First-principles data

At the binary-encounter-Bethe (BEB) theory on G0W0 levels//ωB97X-D3(BJ) level, gaseous Re(NH2) (name: amidorhenium) (remark: not checked against measurements) shows a total ionization cross section at an incident electron energy of 50 eV of 10.3 Å², a total ionization cross section at an incident electron energy of 70 eV of 10.3 Å², a total ionization cross section at an incident electron energy of 100 eV of 9.75 Å², a total ionization cross section at an incident electron energy of 200 eV of 7.53 Å², a total ionization cross section at an incident electron energy of 500 eV of 4.36 Å² and a total ionization cross section at an incident electron energy of 1000 eV of 2.63 Å².

According to binary-encounter-Bethe (BEB) theory on G0W0 levels//ωB97X-D3(BJ), gaseous BMe(OiPr) (name: isopropoxo(methyl)boron) (remark: not checked against measurements) has a total ionization cross section at an incident electron energy of 50 eV of 14.5 Å², a total ionization cross section at an incident electron energy of 70 eV of 15.5 Å², a total ionization cross section at an incident electron energy of 100 eV of 15.1 Å², a total ionization cross section at an incident electron energy of 200 eV of 12.0 Å², a total ionization cross section at an incident electron energy of 500 eV of 7.06 Å² and a total ionization cross section at an incident electron energy of 1000 eV of 4.28 Å².